r²SCAN+rVV10 with HSE06 band edges predicts that AlGaAs2(100) [zincblende (110)] on top of cubic GeTe(100) has a valence offset (film less substrate) of -0.883 eV and a conduction offset (film less substrate) of 0.585 eV.

r²SCAN+rVV10 with HSE06 band edges gives C2/c BiO2(100) on P63/mmc WSe2(0001) a valence offset (film less substrate) of -1.10 eV and a conduction offset (film less substrate) of -0.205 eV.

r²SCAN+rVV10 with HSE06 band edges predicts that Mg3Sb2(0001) on top of RuS2(100) has a valence offset (film less substrate) of 1.26 eV and a conduction offset (film less substrate) of 0.0305 eV.

r²SCAN+rVV10 with HSE06 band edges predicts that RbBr(100) on top of Bi2OS2(001) has a valence offset (film less substrate) of -1.40 eV and a conduction offset (film less substrate) of 3.02 eV.